Calculated properties

According to PBEsol, an atomically thin sheet of Ga4TeSeS2 (+1.5% uniaxial strain along a shortest lattice vector) has an a of 3.811 Å, a b lattice parameter of 6.433 Å, a nearest-neighbor distance averaged over all atoms of 2.410 Å, a thickness between the outermost atoms of 5.017 Å, a shortest Te–neighbor distance in the first coordination shell of 2.618 Å and a longest Te–X distance (X = first-shell neighbor) of 2.629 Å.
According to r2SCAN, Ti6W5Al (Immm) has an a of 4.546 Å, a b lattice parameter of 6.322 Å, a lattice constant c of 13.37 Å, a mass per unit volume of 10.66 g/cm^3, a nearest-neighbor distance averaged over all atoms of 2.678 Å and a shortest Al–neighbor distance in the first coordination shell of 2.809 Å.
At the HSE06 level, InGa3Al2As2Sb4 (P1) (+2% uniaxial strain along [010]) shows an a of 7.414 Å, a b lattice parameter of 7.569 Å, a lattice constant c of 7.388 Å, a mass per unit volume of 5.000 g/cm^3, a nearest-neighbor distance averaged over all atoms of 2.552 Å and a shortest Ga–neighbor distance in the first coordination shell of 2.475 Å.
At the r2SCAN level, Li2CuAsS4 (I-42m) shows an a of 5.265 Å, a lattice constant c of 11.07 Å, a mass per unit volume of 3.036 g/cm^3 and a nearest-neighbor distance averaged over all atoms of 2.261 Å.
At the PBEsol level, Nb2WCo5Ni4 (Pmm2) shows an a of 3.555 Å, a b lattice parameter of 3.655 Å, a lattice constant c of 10.68 Å, a mass per unit volume of 10.76 g/cm^3 and a nearest-neighbor distance averaged over all atoms of 2.486 Å.
At the r2SCAN level, Sr2PdAg (P4/mmm) shows an a of 3.803 Å, a lattice constant c of 7.642 Å, a mass per unit volume of 5.851 g/cm^3 and a nearest-neighbor distance averaged over all atoms of 3.267 Å.
At the HSE06 level, Ge2Bi2Te5 (Cm) (+1.6% biaxial strain in the (100) plane) shows an a of 13.82 Å, a b lattice parameter of 6.231 Å, a lattice constant c of 9.848 Å, a mass per unit volume of 6.552 g/cm^3, a nearest-neighbor distance averaged over all atoms of 2.836 Å and a shortest Bi–neighbor distance in the first coordination shell of 2.925 Å. As measured, unstrained Ge2Bi2Te5 (trigonal, P-3m1) has a density of 7.28 g/cm³ (87 K, from X-ray cell).
According to PBEsol, RbCrI3 (C2/m) (no spin) has an a of 13.36 Å, a b lattice parameter of 7.714 Å, a lattice constant c of 6.420 Å, a mass per unit volume of 5.202 g/cm^3 and a nearest-neighbor distance averaged over all atoms of 2.903 Å.